Simulation summary

Crystal  Space group  Case  Functional  Remark  Substitution energy [eV]
Ir4BaSi4  #87  point defect Sb_Si, 1 in 12  r2SCAN  -  2.19
In3AgTi12  #123  point defect Pb_In (site 2 of 2), 1 in 6  r2SCAN  -  0.28
SrRuGe3  I4mm  Cu substituting for Ru, 1 in 5  optB88-vdW  doubtful: it includes the strain energy of another functional's geometry  0.18
La4Ge2As  I-42d  Ga substituting for Ge, 1 in 8  r2SCAN+SOC  doubtful: it includes the strain energy of another functional's geometry  0.91
VAu3Se4  #215  point defect Cl_Se, 1 in 16  HSE06  doubtful: it includes the strain energy of another functional's geometry  -0.38
A15 Mo3Sn  Pm-3n  Mg substituting for Mo, 1 in 24  HSE06  -  0.84
CsCl-type RuTi  -  point defect Si_Ti, 1 in 16  MACE-MPA-0 (machine-learned potential)  -  -0.29
MnCsAs  #129  point defect Al_Mn, 1 in 8  HSE06  doubtful: it includes the strain energy of another functional's geometry  -1.10
AgCr4MnSe8  I-4m2  Sb substituting for Se (next to 3 Cr and 1 Mn), 1 in 16  WC  doubtful: it includes the strain energy of another functional's geometry  1.74
rock-salt manganese mononitride  #225  point defect Ag_Mn, 1 in 16  r2SCAN  not the ground state  3.90
MgZn5S5Se  P3m1  P substituting for Se, 1 in 4  HSE06  doubtful: it includes the strain energy of another functional's geometry  2.42
CdRb2Ge  #63  point defect Sn_Ge, 1 in 8  HSE06  -  -0.37
MgTl2SiSe4  I-42m  P substituting for Se, 1 in 16  r2SCAN  -  2.39
Pt2Si  P31m  Re substituting for Pt (4-fold site), 1 in 18  PET-OMat-S (machine-learned potential)  -  1.80
InHfMg2  #123  point defect Zr_Hf, 1 in 8  SevenNet-0 (machine-learned potential)  -  -0.36
Pd3Ge4  #166  point defect Cd_Pd (next to 7 Ge and 1 Pd), 1 in 12  BEEF-vdW  doubtful: it includes the strain energy of another functional's geometry  1.52
Pd13Al9  P-3m1  Sn substituting for Al (site 1 of 3), 1 in 18  PBEsol  doubtful  0.72
SnGaCo  #216  point defect Al_Ga, 1 in 8  HSE06  -  -0.29
Mg2C3  C2/m  Si substituting for C (5-fold site), 1 in 36  optB88-vdW  doubtful: it includes the strain energy of another functional's geometry  2.18
RhLaBa2O6  #225  point defect Cl_O, 1 in 18  r2SCAN  -  0.76
hexagonal ZrP  P63/mmc  S substituting for P (site 1 of 2), 1 in 16  PBEsol  -  -0.34
ZnAgPS4  #82  point defect Ge_P, 1 in 5  BLYP  doubtful: it includes the strain energy of another functional's geometry  0.53
Ta2Zn3Al3  Pmmm  Ga substituting for Zn (next to 4 Al, 4 Ta and 4 Zn), 1 in 12  MACE-MPA-0 (machine-learned potential)  -  0.07
Zn6Ni  #63  point defect Cd_Zn (next to 2 Ni and 7 Zn), 1 in 24  HSE06  -  0.14
Al4Pt3IrY2  #115  point defect Ta_Y, 1 in 8  TM  doubtful: it includes the strain energy of another functional's geometry  3.15
La4GeTe3  #65  point defect S_Te (site 2 of 2), 1 in 12  PBEsol  -  -1.09
Al4Ga4PAs7  #146  point defect In_Al (site 2 of 2), 1 in 8  r2SCAN-L  doubtful: it includes the strain energy of another functional's geometry  0.51
Cu4SrAs2  #136  point defect Ag_Cu, 1 in 16  r2SCAN-L  doubtful: it includes the strain energy of another functional's geometry  0.13
ordered Si3.5Ge1.5C2  #1  point defect B_C (site 1 of 4), 1 in 8  r2SCAN  doubtful: it includes the strain energy of another functional's geometry  -0.36
thortveitite-type indium germanate  -  point defect Si_Ge, 1 in 6  LDA  doubtful: it includes the strain energy of another functional's geometry  -3.86
4Hb-TaSe2  P63/mmc  Pd substituting for Ta (site 2 of 2), 1 in 12  rVV10  -  2.21
PtAlO4  I41md  S substituting for O (next to 2 Al and 1 Pt), 1 in 16  r2SCAN+D3(BJ)  -  3.23